First-principles data

Compound, Case, Method, Remark, Result
a-SiO2 functionalized with OH at 4.1 groups/nm², "C atom (in C6H14NSi; bonded to 2 H, N and C; one of 2 alike) of the adsorbed product of the step O-H* + SiMe3(NC4H8) → O-SiMe2(NC4H8)* + CH4, coverage 0.69 per nm²", PBEsol ΔSCF on r²SCAN+rVV10 geometries, "its lab check passed, but had no case like this; one small patch, and a learned potential made the glass; the surface is metastable, as it has a lower form; the product may have lower forms", "core-level C 1s binding energy (from the vacuum level of the adsorbate-free surface, calibrated to one measured line) 290.98 eV"
clean Ru(0001) surface, "C atom (bonded to 3 H and N; one of 2 alike) of intact adsorbed SiMe3(NMe2), coverage 0.99 per nm²", RPBE ΔSCF on r²SCAN+rVV10 geometries, "its lab check passed, but had no case like this", "core-level C 1s binding energy (from the Fermi level, calibrated to one measured line) 285.47 eV"